rhombohedral BaNi3 (R-3m), +2% uniaxial strain along [0001] | r2SCAN | near-Fermi-level density of states (DOS, window half-width ≈ 0.2 eV) 0.832 states/eV per atom | mean carrier speed at the Fermi energy 3.133 10⁵ m/s | ΔE vs. the undeformed cell 2.958 meV atom⁻¹ | σ (uniaxial, tension positive) 2.440 GPa
tetragonal Ti2GeAsTe2 (P-4m2) | SCAN+rVV10 | near-Fermi-level density of states (DOS, window half-width ≈ 0.2 eV) 0.333 states/eV per atom
tetragonal Y2ZrC3 (I4/mmm) | PBEsol | near-Fermi-level density of states (DOS, window half-width ≈ 0.2 eV) 0.614 states/eV per atom | G_VRH 90.18 GPa | E_VRH 226.9 GPa | elastic stiffness constant C11 277.4 GPa | elastic stiffness constant C12 107.1 GPa | elastic stiffness constant C13 84.16 GPa
cubic RuAuZnSn (F-43m) | r2SCAN+SOC | near-Fermi-level density of states (DOS, window half-width ≈ 0.2 eV) 0.710 states/eV per atom | mean carrier speed at the Fermi energy 4.676 10⁵ m/s
MgSn5 (P-62m) | PBEsol+SOC | near-Fermi-level density of states (DOS, window half-width ≈ 0.2 eV) 0.488 states/eV per atom
monoclinic Ni4CdSb (C2/m) | r2SCAN+rVV10 | near-Fermi-level density of states (DOS, window half-width ≈ 0.2 eV) 0.692 states/eV per atom
tetragonal Nb2MoRu (P4/mmm) | PBEsol | near-Fermi-level density of states (DOS, window half-width ≈ 0.2 eV) 0.438 states/eV per atom | mean carrier speed at the Fermi energy 5.750 10⁵ m/s | G_VRH 104.4 GPa | E_VRH 274.7 GPa | elastic stiffness constant C11 376.7 GPa | elastic stiffness constant C12 209.4 GPa
hexagonal HfMoC2 (P6_3/mmc) | PBEsol | near-Fermi-level density of states (DOS, window half-width ≈ 0.2 eV) 0.033 states/eV per atom
tetragonal NiAuSn (I4/mmm) | LDA | near-Fermi-level density of states (DOS, window half-width ≈ 0.2 eV) 0.655 states/eV per atom
trigonal NiCu3Ag2 (P-3m1), +2% uniaxial strain along [0001], other dimensions held | OFR2 | near-Fermi-level density of states (DOS, window half-width ≈ 0.2 eV) 0.469 states/eV per atom | ΔE vs. the undeformed cell 3.611 meV atom⁻¹ | σ (uniaxial, tension positive) 4.288 GPa
trigonal Sc2HfIr2 (P-3m1) | N12-SX | near-Fermi-level density of states (DOS, window half-width ≈ 0.2 eV) 0.475 states/eV per atom
monoclinic SbAlB2P4 (Pm) | PBEsol | near-Fermi-level density of states (DOS, window half-width ≈ 0.2 eV) 0.176 states/eV per atom
tetragonal SrPd2SiSb (I4mm) | LDA | near-Fermi-level density of states (DOS, window half-width ≈ 0.2 eV) 0.489 states/eV per atom
tetragonal AlTlBi2 (I-42d) | PBEsol | near-Fermi-level density of states (DOS, window half-width ≈ 0.2 eV) 0.112 states/eV per atom | G_VRH 14.26 GPa | E_VRH 37.82 GPa | elastic stiffness constant C11 48.64 GPa | elastic stiffness constant C12 29.43 GPa | elastic stiffness constant C13 30.15 GPa
trigonal Zr2TiS2Se4 (P-3m1) | rVV10 | near-Fermi-level density of states (DOS, window half-width ≈ 0.2 eV) 0.238 states/eV per atom | G_VRH 22.62 GPa | E_VRH 56.35 GPa | elastic stiffness constant C11 107.5 GPa | elastic stiffness constant C12 24.78 GPa | elastic stiffness constant C13 13.72 GPa
rhombohedral PtCu3 (R-3m), on the lattice of PtNi3 | HSE12s | near-Fermi-level density of states (DOS, window half-width ≈ 0.2 eV) 0.245 states/eV per atom | mean carrier speed at the Fermi energy 11.78 10⁵ m/s
C38-type MnAlGe, +2% uniaxial strain along [001] | PBEsol | near-Fermi-level density of states (DOS, window half-width ≈ 0.2 eV) 0.532 states/eV per atom | spin polarization P close to the Fermi level -25.57 % | largest single-site spin moment (m_max) 1.944 Bohr magnetons | ΔE vs. the undeformed cell 3.816 meV atom⁻¹ | σ (uniaxial, tension positive) 4.109 GPa [measured: unstrained MnAlGe (Cu2Sb type, P4/nmm): ordered moment 1.7 μB (for Mn, M(I) site)]
orthorhombic Ta2WGe2Si4 (C222) | r2SCAN+SOC | near-Fermi-level density of states (DOS, window half-width ≈ 0.2 eV) 0.204 states/eV per atom
cubic IrCd2 (Fm-3m) | HSE06 | near-Fermi-level density of states (DOS, window half-width ≈ 0.2 eV) 0.308 states/eV per atom | mean carrier speed at the Fermi energy 8.033 10⁵ m/s
tetragonal La2CuGaAl6 (P4mm) | WC (remark: doubtful) | near-Fermi-level density of states (DOS, window half-width ≈ 0.2 eV) 0.382 states/eV per atom
1T-PdSe2 | rev-vdW-DF2 | near-Fermi-level density of states (DOS, window half-width ≈ 0.2 eV) 0.423 states/eV per atom
orthorhombic SnPbGe2 (Pmc2_1), +1.6% biaxial strain in the (001) plane | AM05+SOC | near-Fermi-level density of states (DOS, window half-width ≈ 0.2 eV) 0.097 states/eV per atom
tetragonal LuNi2Si2 (I4/mmm) | LDA | near-Fermi-level density of states (DOS, window half-width ≈ 0.2 eV) 0.597 states/eV per atom
rhombohedral ordered Si0.5Ge0.5 (R3) | BLYP | near-Fermi-level density of states (DOS, window half-width ≈ 0.2 eV) 0.119 states/eV per atom